First-principles data

Within r2SCAN meta-GGA, HfAg₂SeO₆ (space group #225) (in the unit cell of Ag₂HfTeO₆) (remark: doubtful) is found to have an electron effective mass of 0.30 electron masses.

Within SOGGA, Sc₆AsN₅ (space group #157) (ε_biax = -0.5% in the (0001) plane) is found to have a volume of 15.4 Å³ per atom.

Within HISS, rhombohedral FeBiO₃ (ε_biax = -2% in the (112̄0) plane) is found to have a calculated band gap of 4.12 eV.

Within MACE-MPA-0 (machine-learned potential), In₂Au₅Ag (space group #25) is found to have a shear modulus (Hill average) of 15.02 GPa, a Young's modulus (Hill average) of 42.88 GPa, a Poisson's ratio (Hill average) of 0.427, a longitudinal speed of sound in a polycrystal of 2.852 km/s, a transverse speed of sound in a polycrystal of 1.019 km/s and an elastic Debye temperature of 129.2 K.

Ag₅Co₆Ta (space group #65) was studied in vdW-DF2, where its magnetic moment equals 0.60 μB per atom.

Within EAM (force field), Fe3Co3Pd2 (space group P4mm) is found to have a bulk modulus of 182 GPa.

ZnGaInO₄ (space group #160) (ε_biax = +3% in the (112̄0) plane) was studied in BLYP, where its volume equals 13.1 Å³ per atom.

Within PBEsol+D3, CaSrNI (space group #164) (P3m1 atomic arrangement with 50% mixed pairs) (remark: doubtful: it includes the strain energy of another functional's geometry) is found to have an energy relative to the P63mc order of 0.544 meV/atom.

Within HSE06 hybrid DFT, NiCa₂O₄ (space group #139) (treated as non-magnetic) is found to have a calculated band gap of 0.00 eV.

Ir₄WMo₃Zr₄Hf₄ (space group #215) (ε_biax = +3% in the (001) plane) was studied in r2SCAN meta-GGA, where its density equals 13.08 g/cm³, its mean distance to the nearest neighbour equals 2.880 Å, its shortest distance from Mo to its first shell of neighbours equals 2.879 Å, its longest distance from Mo to its first shell of neighbours equals 2.882 Å and its strain normal to the (001) plane equals -1.948 %.

Within PET-OMat-S (machine-learned potential), NbCa₃N₃ (space group #63) is found to have a bulk modulus of 78 GPa.

Within HSE06+D3, CClN (space group #107) (external pressure of 1.5 GPa) is found to have a calculated smallest direct gap of 6.628 eV, an elastic constant C11 of 12.36 GPa, an elastic constant C12 of 16.91 GPa, an elastic constant C13 of 4.65 GPa, an elastic constant C33 of 74.04 GPa and an elastic constant C44 of -2.06 GPa.